DFT results

compound	space group	system	functional	remark	electronic density of states near the Fermi level (within about 0.4 eV) [states/eV per atom]
PtCo₂Ir₂Al₅	Cm	-	DFT (r2SCAN)	doubtful: the cells may differ in a second way, such as a distortion that only some of them made, so their differences needn't come from the stated change	0.318
Sc₄Ga₃Si	Pmm2	neutral Sc vacancy (V_Sc) (next to 3 Ga and 4 Si), 32-atom cell	r2SCAN+SOC	-	0.649
Ta₆PdRhPt₄	I4/mmm	-	hybrid DFT (HSE06)	-	0.465
Ta₄NbV₂	P2₁/m	-	DFT (r2SCAN)	-	1.362